[r²SCAN+rVV10] (10-14)-oriented MnCl2 surface, top Mn atom (originally bonded to 5 Cl) carrying 1 I (the surface has 1 Cl fewer), 1.58 nm² cell: Bader charge of the Mn atom = 1.35 e, Δz(Mn), outward positive = 0.08 Å, minimum Mn-surface bond length = 2.43 Å, remaining surface coordination of the Mn atom, ligands excluded = 4
[r2SCAN] ferroelectric LiNbO3, substitutional Mn impurity at the Li site (Mn_Li) (remark: this charge state isn't settled): net atomic charge of Mn from Bader analysis, defect charge state +6 = 2.14 e, net atomic charge of Mn from Bader analysis, defect charge state +5 = 2.10 e, net atomic charge of Mn from Bader analysis, defect charge state +4 = 2.07 e, net atomic charge of Mn from Bader analysis, defect charge state +3 = 2.02 e, net atomic charge of Mn from Bader analysis, defect charge state +2 = 1.84 e, net atomic charge of Mn from Bader analysis, defect charge state +1 = 1.57 e